Formula, Symmetry, Case, Functional, Remark, Result, measured
monoclinic Al2Ga2P3As, C2, "P(As)^{×}, 32-atom supercell, referenced to the pure elements", HSE06, doubtful: it includes the strain energy of another functional's geometry, defect formation energy -0.19 eV, -
NiTa2S6, -, sheet, r2SCAN, doubtful, density of states within about 0.4 eV of the Fermi level 0.135 states/eV per atom, -
tetragonal TiZr2Hf2N5, I4mm, -, PET-OMat-S (machine-learned potential), -, lowest optical phonon at the zone centre (negative if imaginary) 94.84 cm⁻¹, -
tetragonal Al3Rh2Ir, P4/mmm, -, PBEsol, -, bulk modulus 224 GPa, -
orthorhombic Ag2GeSiTe4, Fmm2, -, HSE06, -, calculated widest gap near the Fermi level 0.531 eV; calculated gap between filled and empty levels 0.531 eV, -
rhombohedral GaAl3Sb3As, R3m, "Hg(Ga), 1 of 4 replaced", PET-MAD-S 1.6+D3(BJ) (machine-learned potential), -, substitution energy 0.96 eV, -
rhombohedral AlInPSb(11-20) surface, R3m, 8.4 Å thick layer, HSEsol+SOC, -, calculated band gap 1.36 eV, -
monoclinic WZnCd2O6(010) surface, P21/c, 11.0 Å thick layer, PET-MAD-S 1.6+D3(BJ) (machine-learned potential), -, surface energy 1.14 J/m2, -
Co2PtNi2, I4/mmm, "(110) surface, 5.5 Å film", r2SCAN, -, density of states within about 0.2 eV of the Fermi level 1.106 states/eV per atom; spin polarisation near the Fermi level -69.50 %; largest spin moment on one atom 2.104 μB, -
Ru5Rh, R32, "(10-10) surface, 5.4 Å film", r²SCAN+D3(BJ), -, calculated band gap 0.00 eV, -
HfZr2SnO8, P-42m, -, MACE-MPA-0 (machine-learned potential), -, volume 11.6 Å³/atom, -
monoclinic ReTl2Br6, C2/m, "two-dimensional structure, 1L", rVV10, not the ground state, net moment 0.33 μB/atom, -
tetragonal SnSrRb2Te4(100) surface, I-42m, 13.0 Å thick layer, HSE12s, -, ionization energy 5.81 eV, -
cubic Rh2MgSi(110) surface, Fm-3m, 4.2 Å thick layer, r²SCAN+D3(BJ), -, surface energy 1.86 J/m2, -
orthorhombic In3AsSSe2(100) surface, Pmn21, 6.2 Å thick layer, r2SCAN, -, electron affinity 4.37 eV, -
ScZr3Ru4, R-3m, -, r2SCAN, -, lattice constant a 4.588 Å; lattice constant c 22.47 Å; density 8.789 g/cm³; mean distance to the nearest neighbour 2.796 Å; shortest distance between two atoms 2.789 Å, -
cubic SnCoRhTi, F-43m, "Zn(Sn), 1 of 8 replaced", r2SCAN, not the ground state, substitution energy 0.18 eV, -
cubic RhSrKH6, F-43m, -, HSE06, -, calculated smallest direct gap 4.495 eV; hole mass (harmonic mean over directions) 2.075 m_e, -
Sc6Te3SeS2, C2/m, -, PET-OMat-S (machine-learned potential), -, shear modulus (Hill average) 39.73 GPa; Young's modulus (Hill average) 101.2 GPa; Poisson's ratio (Hill average) 0.274; longitudinal speed of sound in a polycrystal 5.043 km/s; transverse speed of sound in a polycrystal 2.816 km/s; elastic Debye temperature 333.2 K, -
monoclinic GaFe5, C2/m, -, PBEsol, -, net moment 1.82 μB/atom, -
tetragonal Tl2SeI4(101) surface, I4/mmm, 11.7 Å thick layer, r2SCAN, -, ionization energy 5.51 eV, -
tetragonal Zn3Zr2Sc, P4/mmm, "Vac(Zn)^{×} (next to 4 Sc and 4 Zr), 24-atom host supercell", r²SCAN+rVV10, -, density of states within about 0.4 eV of the Fermi level 0.771 states/eV per atom, -
tetragonal RuCeAsO(100) surface, P4/nmm, 12.2 Å thick layer, PBEsol, -, surface energy 1.62 J/m2, -
monoclinic In2Ba4O, P21/m, "C(O), 1 of 4 replaced", N12, doubtful: it includes the strain energy of another functional's geometry, substitution energy 7.77 eV, -
orthorhombic SnZnSc, Pnma, -, vdW-DF2, -, calculated band gap 0.00 eV, -
rhombohedral Zn2HgS3, R3m, "Al(Zn) (site 1 of 2), 1 of 8 replaced", r2SCAN, -, lattice constant a 3.904 Å; lattice constant c 29.81 Å; mean distance from the doped site to its 4 nearest neighbours 2.302 Å; change in volume per atom 1.407 %, -
monoclinic Mg2Rb4IClBr6, C2/m, -, EV93, -, mean electron mass 0.43 m_e, -
trigonal Zn2CaSb2(10-11) surface, P-3m1, 10.2 Å thick layer, PBEsol, -, electron affinity 3.70 eV, -
monoclinic Ge2C, P21, "Vac(Ge)^{×} (next to 2 C), 24-atom supercell, Ge-rich conditions", LAK, doubtful: it includes the strain energy of another functional's geometry, defect formation energy 1.17 eV, -
Sr2CuWO6, I4/m, "(100) surface, 8.0 Å film", LDA, -, density of states within about 0.2 eV of the Fermi level 0.371 states/eV per atom; largest spin moment on one atom 0.002 μB, -
monoclinic RuSe2, C2/m, "two-dimensional structure, 1L", r²SCAN+D3(BJ), -, calculated band gap 0.58 eV, bulk RuSe2 (Pa-3): band gap 0.9 eV
tetragonal RuTiSr3O7, I4mm, "Vac(O)^{×} (next to 2 Ru), 48-atom supercell, referenced to the pure elements", SevenNet-0 (machine-learned potential), -, defect formation energy 3.33 eV, -